## TiV4Pt5 [#123]
SevenNet-l3i5 (machine-learned potential) results
atomic volume: 15 Å³ per atom

## ordered MoSe1.5Te0.5 [#2]
rVV10 results
atomic volume: 23 Å³ per atom

## NaLuRhSb [Imm2]
PBE0+SOC results
atomic volume: 19 Å³ per atom

## Cu2Sn3 [P63/mmc]
DFT-PBEsol results
atomic volume: 20 Å³ per atom

## Zn2Sn2GeO8 [#12]
MACE-MPA-0 (machine-learned potential) results
atomic volume: 14 Å³ per atom

## Ti2TaNb3Mo10 [Pmmm]
DFT-PBEsol results
atomic volume: 16 Å³ per atom

## Fe4PdNi5 [#47]
BEEF-vdW results
atomic volume: 12 Å³ per atom

## Zr2CoSi2 [#12]
r2SCAN+rVV10 results
atomic volume: 16 Å³ per atom

## LaTiAlGe2 [#119]
DFT-PBEsol results
atomic volume: 20 Å³ per atom

## Mg2Ir2LiZn3 [C222]
DFT (LDA) results
atomic volume: 14 Å³ per atom

## ordered CdSe0.5Te0.5 [#31]
bond-order (force field) results
atomic volume: 31 Å³ per atom

## Cd3Zn3S4Se2 [#8]
PET-OMat-S (machine-learned potential) results
atomic volume: 24 Å³ per atom

## Mg3Y3Ir2Au [P-62m]
DFT-PBEsol results
atomic volume: 21 Å³ per atom

## Hf3S [#82]
DFT-PBEsol results
atomic volume: 18 Å³ per atom

## TiTaNb3C4 [#8]
DFT-r2SCAN results
atomic volume: 12 Å³ per atom

## SiGeN4 [P21/c]
DFT-HSE06 results
atomic volume: 8 Å³ per atom

## Y2N [#141]
DFT-r2SCAN results
atomic volume: 21 Å³ per atom

## K4AuBr2Cl [P2/m]
DFT (LDA) results
atomic volume: 32 Å³ per atom

## Pb5SSe4 [P-1]
PET-OMAD-S (machine-learned potential) results
atomic volume: 28 Å³ per atom

## Ga2AlIn3N6 [P1]
MACE-MPA-0+D3(BJ) (machine-learned potential) results
atomic volume: 13 Å³ per atom

## Hg2Mg2SSe3 [#8]
DFT-r2SCAN results
atomic volume: 27 Å³ per atom

## VPd5Au2 [#139]
DFT-PBEsol results
atomic volume: 15 Å³ per atom

## CdZn2STeSe [Cm]
vdW-DF-C09 results
atomic volume: 26 Å³ per atom

## MoPt6Ni5 [Immm]
EAM (force field) results
atomic volume: 13 Å³ per atom